DFT results

r²SCAN run on a regular O atom near the interface of amorphous HfO2 on amorphous InGaZnO4, 0.1 Å into the amorphous InGaZnO4 from interface 2, total charge +1, reaction: O-H → H on another O, sought towards the channel's middle (remark: one path at one site in one model; not checked against measurements) finished: forward barrier = 0.95 eV, reverse barrier = 1.00 eV, reaction energy (final less initial state) = -0.05 eV
RPBE run on Si dangling bond back-bonded to two N and one O near the Si2N2O/Si(001) interface, 3.5 Å into the amorphous Si2N2O from interface 1, total charge 0, reaction: Si-H + H′2 → Si-H′ + HH′ (remark: one path at one site in one model; not checked against measurements) finished: forward barrier = 1.88 eV, reverse barrier = 2.51 eV, reaction energy (final less initial state) = -0.63 eV
HISS run on regular Zn-O bonding site near the all-amorphous interface of Al2O3 on In3GaZn2O8, 0.6 Å into the amorphous In3GaZn2O8 from interface 2, total charge 0, reaction: Zn-O + H2 → Zn-H + H-O (remark: one path at one site in one model; may include a change elsewhere in the stack; the reactants have a lower arrangement; not checked against measurements) finished: forward barrier = 0.17 eV, reaction energy (final less initial state) = -0.99 eV
r²SCAN run on an O vacancy near the interface of amorphous SiO2 on amorphous InGaZnO4, 6.4 Å into the amorphous InGaZnO4 from interface 1, total charge 0, reaction: the O vacancy + H2 → 2 H on its cations (remark: one path at one site in one model; may include a change elsewhere in the stack; the reactants have a lower arrangement; not checked against measurements) finished: forward barrier = 0.09 eV, reaction energy (final less initial state) = -1.16 eV
HSE run on an O vacancy near the interface of amorphous HfO2 on amorphous SiO2, 5.5 Å into the amorphous HfO2 from interface 1, total charge 0, reaction: the O vacancy + H2 → 2 H on its cations (remark: one path at one site in one model; not checked against measurements) finished: forward barrier = 0.10 eV, reverse barrier = 2.29 eV, reaction energy (final less initial state) = -2.19 eV
HISS run on an O vacancy near the interface of amorphous HfO2 on amorphous In3GaZn2O8, 5.1 Å into the amorphous HfO2 from interface 1, total charge +2, reaction: H in the O vacancy + H on a nearby anion → the vacancy + H2 (remark: one path at one site in one model; the reactants have a lower arrangement; not checked against measurements) finished: forward barrier = 0.66 eV, reaction energy (final less initial state) = 0.05 eV
r²SCAN run on an O vacancy near the interface of GeO2 on Ge(001), 0.6 Å into the amorphous GeO2 from interface 1, total charge 0, reaction: Ge-Ge + HF → Ge-F + H-Ge (remark: one path at one site in one model; the bonds that change differ from those named; may include a change elsewhere in the stack; not checked against measurements) finished: forward barrier = 0.94 eV
HSE run on near-interface oxygen vacancy in a-La2O3/a-SiO2, 2.4 Å into the amorphous La2O3 from interface 1, total charge +1, reaction: H in the O vacancy → the vacancy + H on a nearby anion (remark: one path at one site in one model; may include a change elsewhere in the stack; not checked against measurements) finished: forward barrier = 2.54 eV, reverse barrier = 0.86 eV, reaction energy (final less initial state) = 1.69 eV
HISS run on a Si dangling bond (backed by two Ge and one O) near the interface of HfO2/SiO2 on Si0.75Ge0.25(001) strained to Si, 0.4 Å into the Si0.75Ge0.25 from interface 4, the lower (001) face of Si0.75Ge0.25 against SiO2, total charge +1, reaction: Si-H + H in a bond of the channel → bare Si + H2 (remark: one path at one site in one model; the same calculation in HSE06 missed its lab check) finished: forward barrier = 1.40 eV, reverse barrier = 0.91 eV, reaction energy (final less initial state) = 0.48 eV
r²SCAN run on an O vacancy near the interface of amorphous Al2O3 on amorphous InGa3Zn2O8, 1.3 Å into the amorphous Al2O3 from interface 2, total charge 0, reaction: the O vacancy + H2 → 2 H on its cations (remark: one path at one site in one model; not checked against measurements) finished: forward barrier = 0.20 eV, reverse barrier = 1.59 eV, reaction energy (final less initial state) = -1.39 eV
HSE run on regular Al-O bonding site near the all-amorphous interface of Al2O3 on InGaZnO4, 0.3 Å into the amorphous InGaZnO4 from interface 1, total charge 0, reaction: among the atoms of Al-O + HF, a step that breaks In-O, In-O, In-O, In-O, In-O, O-Al and O-H and forms In-F, In-O, In-O, In-O, In-O, O-Al and O-H (remark: one path at one site in one model; a more direct path may be much lower; may include a change elsewhere in the stack; not checked against measurements) finished: forward barrier = 1.81 eV, reverse barrier = 1.64 eV
HISS run on single O vacancy near where noncrystalline Al2O3 meets the (11-20) face of ZnO, 0.5 Å into the amorphous Al2O3 from interface 1, total charge +1, reaction: H in the O vacancy → the vacancy + H on a nearby anion (remark: one path at one site in one model; not checked against measurements) finished: forward barrier = 2.94 eV, reverse barrier = 0.75 eV, reaction energy (final less initial state) = 2.19 eV
r²SCAN run on N dangling bond (backed by two Si) near the interface of nitrided SiO2 on Si0.75Ge0.25(110) strained to Si, 0.3 Å into the amorphous SiO2 from interface 2, total charge 0, reaction: N-H → bare N + H in a nearby bond (remark: one path at one site in one model; the bonds that change differ from those named; not checked against measurements) finished: forward barrier = 3.01 eV, reverse barrier = 2.29 eV, reaction energy (final less initial state) = 0.72 eV
r²SCAN run on Ga3≡N• dangling bond near the Al2SiO5/GaN(0001) interface, 1.1 Å into the GaN from interface 2, the N face, (000-1), of GaN against Al2SiO5, total charge +1, reaction: among the atoms of N-H + H on an anion, a step that breaks N-H, Al-O, O-H, O-Al, Al-O and Al-O and forms N-H, Al-O, O-Al, Al-O, O-Al and O-H (remark: one path at one site in one model; a more direct path may be much lower; an end point may not be fully relaxed; more than one step, with one saddle converged; the path dips below its start; not checked against measurements) finished: forward barrier = 0.49 eV
HSE run on a Ge dangling bond (backed by three Ge) near the interface of SiO2 on Ge(001), 0.7 Å into the Ge from interface 1, total charge 0, reaction: Ge• + H2 → Ge-H + H (remark: one path at one site in one model; not checked against measurements) finished: forward barrier = 1.55 eV, reverse barrier = 0.10 eV, reaction energy (final less initial state) = 1.44 eV
RPBE run on an O vacancy near the interface of amorphous Al2O3 on amorphous InGaZn4O7, 6.7 Å into the amorphous InGaZn4O7 from interface 2, total charge 0, reaction: the O vacancy + H2 → 2 H on its cations (remark: one path at one site in one model; not checked against measurements) finished: forward barrier = 0.76 eV
LC-ωPBE run on a Si dangling bond (backed by two Si and one O) near the interface of HfO2/SiO2 on Si(001), 0.6 Å into the Si from interface 1, the upper (001) face of Si against SiO2, total charge 0, reaction: Si• + H2O → Si-OH + H (remark: one path at one site in one model; the molecule starts bonded to another atom; the released atom ends up bonded, not free; an end point may not be fully relaxed; not checked against measurements) finished: forward barrier = 2.34 eV
HSE run on oxygen vacancy near the interface of (0001)-oriented GaN with Al2O3, 1.1 Å into the amorphous Al2O3 from interface 1, the Ga face, (0001), of GaN against Al2O3, total charge 0, reaction: the O vacancy + H2 → 2 H on its cations (remark: one path at one site in one model; not checked against measurements) finished: forward barrier = 0.40 eV, reverse barrier = 1.92 eV, reaction energy (final less initial state) = -1.51 eV
r²SCAN run on oxygen atom at a regular site near the amorphous HfO2/amorphous InGaZn4O7 interface, 4.0 Å into the amorphous InGaZn4O7 from interface 1, total charge +1, reaction: O-H → H on another O, sought towards the channel's middle (remark: one path at one site in one model; not checked against measurements) finished: forward barrier = 0.83 eV, reverse barrier = 1.16 eV, reaction energy (final less initial state) = -0.33 eV
LC-ωPBE run on a Si dangling bond (backed by one Ge, one O and one Si) near the interface of HfO2/SiO2 on Si0.5Ge0.5(001) strained to Si, 0.4 Å into the Si0.5Ge0.5 from interface 4, the lower (001) face of Si0.5Ge0.5 against SiO2, total charge 0, reaction: Si• + H2 → Si-H + H (remark: one path at one site in one model; the released atom ends up bonded, not free; the same calculation in HSE06 missed its lab check) finished: forward barrier = 0.98 eV
HSE run on near-interface Ga dangling bond with three N back-bonds at SiO2 on both polar faces of GaN, 0.7 Å into the GaN from interface 1, the Ga face, (0001), of GaN against SiO2, total charge +1, reaction: Ga-H + H on an anion → bare Ga + H2 (remark: one path at one site in one model; an end point may not be fully relaxed; not checked against measurements) finished: forward barrier = 0.54 eV
r2SCAN+rVV10 run on an N dangling bond (backed by two Ga and one Al) near the interface of Al2O3 on Al0.25Ga0.75N(0001), 1.1 Å into the Al0.25Ga0.75N from interface 2, the N face, (000-1), of Al0.25Ga0.75N against Al2O3, total charge 0, reaction: N-H + H′2 → N-H′ + HH′ (remark: one path at one site in one model; not checked against measurements) finished: forward barrier = 2.59 eV, reverse barrier = 2.59 eV, reaction energy (final less initial state) = 0.00 eV
HISS run on trivalent Si center back-bonded to two Si atoms and one O atom near the Si(001)/HfO2 interface, 0.4 Å into the Si from interface 1, the upper (001) face of Si against HfO2, total charge 0, reaction: Si• + H2O → Si-OH + H (remark: one path at one site in one model; the released atom ends up bonded, not free; an end point may not be fully relaxed; more than one step, with one saddle converged; the path dips below its start; not checked against measurements) finished: forward barrier = 0.69 eV
HSE run on a Ga dangling bond (backed by three N) near the interface of Si3N4 on the polar faces of Al0.25Ga0.75N, 0.6 Å into the Al0.25Ga0.75N from interface 1, the metal face, (0001), of Al0.25Ga0.75N against Si3N4, total charge 0, reaction: Ga-H + H′2 → Ga-H′ + HH′ (remark: one path at one site in one model; the bonds that change differ from those named; not checked against measurements) finished: forward barrier = 0.91 eV, reverse barrier = 0.91 eV, reaction energy (final less initial state) = 0.00 eV
r²SCAN run on an O vacancy near the interface of orthorhombic Hf0.5Zr0.5O2(100) on amorphous Al2O3, 0.7 Å into the amorphous Al2O3 from interface 1, total charge +1, reaction: H in the O vacancy → the vacancy + H on a nearby anion (remark: one path at one site in one model; not checked against measurements) finished: forward barrier = 3.63 eV, reverse barrier = 0.35 eV, reaction energy (final less initial state) = 3.28 eV
HSE run on a Ga dangling bond (backed by two As and one O) near the interface of Al2O3 on Ga-terminated GaAs(001), 0.8 Å into the GaAs from interface 1, the upper cation-terminated (001) face of GaAs against Al2O3, total charge 0, reaction: Ga-H → bare Ga + H in a nearby bond (remark: one path at one site in one model; the bonds that change differ from those named; a higher saddle may be missing; more than one step, with one saddle converged; not checked against measurements) finished: forward barrier = 2.14 eV, reverse barrier = 0.68 eV
RPBE run on SiO2 on Si(001), model 2, Si dangling bond (backed by three Si, a model of the Pb1 centre) near the interface, 1.1 Å into the Si from interface 2, total charge 0, reaction: Si• + H2 → Si-H + H (remark: one path at one site in one model; the released atom ends up bonded, not free; the same calculation in HSE06 missed its lab check) finished: forward barrier = 0.89 eV, reverse barrier = 0.52 eV, reaction energy (final less initial state) = 0.37 eV
r²SCAN run on an O vacancy near the interface of amorphous HfO2 on amorphous In2O3, 6.5 Å into the amorphous In2O3 from interface 1, total charge +1, reaction: H in the O vacancy → the vacancy + H on a nearby anion (remark: one path at one site in one model; not checked against measurements) finished: forward barrier = 1.69 eV, reverse barrier = 1.30 eV, reaction energy (final less initial state) = 0.39 eV
HSE run on dangling-bond center P2O≡In• near the interface between Al2O3 and an In-terminated InP(001) substrate, 0.5 Å into the InP from interface 1, the upper cation-terminated (001) face of InP against Al2O3, total charge 0, reaction: In• + H2 → In-H + H (remark: one path at one site in one model; the released atom ends up bonded, not free; not checked against measurements) finished: forward barrier = 1.19 eV
HSE run on an O vacancy near the interface of amorphous Al2O3 on bixbyite In2O3(001), 0.0 Å into the amorphous Al2O3 from interface 2, total charge 0, reaction: the O vacancy + H2 → 2 H on its cations (remark: one path at one site in one model; not checked against measurements) finished: forward barrier = 0.37 eV, reverse barrier = 0.73 eV, reaction energy (final less initial state) = -0.36 eV
r²SCAN run on near-interface Ga dangling bond with three N back-bonds at Si3N4 on both polar faces of GaN, 0.6 Å into the GaN from interface 1, the Ga face, (0001), of GaN against Si3N4, total charge 0, reaction: Ga-H + H′2 → Ga-H′ + HH′ (remark: one path at one site in one model; not checked against measurements) finished: forward barrier = 1.17 eV, reverse barrier = 1.17 eV, reaction energy (final less initial state) = 0.00 eV
HSE run on threefold-coordinated Si atom with one dangling bond and three C neighbours, near the interface between SiO2 and the polar (0001) and (000-1) faces of 4H-SiC (model no. 2), 0.7 Å into the 4H-SiC from interface 1, the Si face, (0001), of 4H-SiC against SiO2, total charge 0, reaction: Si• + H2 → Si-H + H (remark: one path at one site in one model; this method missed its lab check) finished: forward barrier = 0.61 eV, reverse barrier = 0.04 eV, reaction energy (final less initial state) = 0.57 eV